Hf2ZrN2 in R-3m, (01-15) surface, ending in Hf over N by r²SCAN -> mean of the two principal surface stresses (tension positive) 2.5 N/m
3C-SiC in F-43m, Co on Si's site by HSE -> PL band width W(300 K) for electron capture by the +1 state 0.45 eV
rhombohedral MgMnGa2O6(11-20) in No. 146, O-terminated, with O, O and MgMnGa2 beneath, from the bulk band edges by r2SCAN+U -> ionization potential (IP) 7.9 eV
monoclinic Zn2WO4 in No. 15, W interstitial by HSE -> (+3/+2) charge transition level above the VBM 0.28 eV, (+3/+2) charge transition level below the CBM 1.59 eV